Simulation summary

DFT-PBE predicts that Ge2C [No. 119] has a mass density of 5.578 g/cc, a ⟨dNN⟩ of 2.122 Å, an a of 3.519 Å, a length of lattice vector c of 15.13 Å and an avg. NN distance at the C site (4 neighbors) of 2.074 Å. DFT-PBEsol predicts that cubic PbCsCl3 has a mass density of 4.192 g/cc, a ⟨dNN⟩ of 3.039 Å, an a of 5.613 Å and an avg. NN distance at the Cl site (2 neighbors) of 2.807 Å. Experiment gives it a density of 4.168 g/cm³ (cubic perovskite, 323 K, X-ray) and a = 5.599 Å (cubic perovskite, above 47 C). DFT-PBEsol predicts that CdSrO2 [No. 123] has a mass density of 6.444 g/cc, a ⟨dNN⟩ of 2.451 Å, an a of 3.493 Å, a length of lattice vector c of 4.901 Å and an avg. NN distance at the Cd site (6 neighbors) of 2.463 Å. PBE+D3(BJ) predicts that ReMo2TaS8 [No. 44] has a mass density of 6.454 g/cc, a ⟨dNN⟩ of 2.400 Å, an a of 3.164 Å, a b-axis lattice constant of 24.21 Å, a length of lattice vector c of 5.479 Å and an avg. NN distance at the Ta site (6 neighbors) of 2.440 Å.